{"formula": "trigonal Cu2Li4Se3", "sg": "No. 164", "xc": "r2SCANh", "volume per atom [A^3/atom]": 16.8}
{"formula": "WReB", "sg": "C2/m", "xc": "r²SCAN", "volume per atom [A^3/atom]": 12.0}
{"formula": "Ba2ZnAs2", "sg": "Ibam", "xc": "PBE", "magnetic moment per atom [Bohr magnetons per atom]": 0.00}
{"formula": "Na2Ag2GeO4", "sg": "Pban", "xc": "r²SCAN", "formation energy from the elements [eV/atom]": -1.25}
{"formula": "tetragonal Hf2PdTe2", "sg": "No. 139", "xc": "r2SCAN+rVV10", "remark": "the magnetic order is undecided", "site magnetic moment (max.) [Bohr magnetons]": 0.24, "magnetic polarization J [T]": 0.00, "absolute DOS spin polarization at EF [%]": 0.0, "ferromagnetic stabilization energy relative to the lowest competing magnetic order [meV per magnetic atom]": -2.6}
{"formula": "monoclinic C5H7S2Cl", "sg": "No. 11", "xc": "r2SCAN+D4", "remark": "without LO-TO splitting", "maximum zone-center phonon frequency (no LO-TO splitting) [1/cm]": 3178}
{"formula": "orthorhombic In4Co2Sc5", "sg": "No. 55", "xc": "r²SCAN", "remark": "the magnetic order is undecided", "site magnetic moment (max.) [Bohr magnetons]": 1.04, "magnetic polarization J [T]": 0.00, "absolute DOS spin polarization at EF [%]": 0.0, "ferromagnetic stabilization energy relative to the lowest competing magnetic order [meV per magnetic atom]": -10}
{"formula": "anti-Ruddlesden–Popper Ba4As2O", "sg": "No. 139", "xc": "r2SCANh", "volume per atom [A^3/atom]": 32.9}
{"formula": "cubic Rh7Mg4As6", "sg": "No. 229", "xc": "PBE", "calculated band gap Eg [eV]": 0.00}
{"formula": "GaAs", "xc": "G₀W₀@r2SCAN", "smallest direct quasiparticle gap from G0W0 on top of r2SCAN [eV]": 1.45, "direct QP gap minus fundamental QP gap (G_0W_0 from r2SCAN) [eV]": 0.00, "observed": "band gap = 1.43 eV (bulk)"}
{"formula": "hexagonal FeCsF4", "sg": "No. 189", "xc": "r²SCAN", "site magnetic moment (max.) [Bohr magnetons]": 3.93, "magnetic polarization J [T]": 0.00, "ferromagnetic stabilization energy relative to the lowest competing magnetic order [meV per magnetic atom]": -98}
{"formula": "monoclinic Cs2PaO2F5", "sg": "No. 15", "xc": "r2SCAN+rVV10", "formation energy from the elements [eV/atom]": -3.23}